Calculated properties

Calculations on H6PdRb2 (space group Fm-3m, no. 225) (-1% (001) biaxial strain) with LDA+SOC yield a computed electronic band gap of 3.1 eV.
With DFT-PBEsol, we obtain for In3PbRu2 (space group Pmma, no. 51) a cell volume per atom of 21 Å3/atom.
Experiment gives unstrained S2Ta (3R, R3m) a = 3.32, c = 17.9 Å. Experiment gives unstrained S2Ta (trigonal) a density of 7.1 g/cm³ (powder, pyknometric). Calculations on 3R-S2Ta (+1% (0001) biaxial strain) with r2SCAN+D3(BJ) yield a unit-cell edge length a of 3.354 Å, a lattice constant c of 18.26 Å, a ρ of 6.861 g/cc, a mean nearest-neighbour (NN) spacing of 2.475 Å, a minimum first-shell distance around S of 2.474 Å and a longest S bond length in the first coordination shell of 2.477 Å.
With rSCAN, we obtain for CaHfNb2O8 (space group I-4m2) a formation energy per atom of -3.2 eV/atom.